Calculated properties

orthorhombic FeO$_{3}$Y, (100) surface plane, 2 O termination above Y, from the bulk band edges
functional: r2SCAN+U
ionization energy: 6.2 eV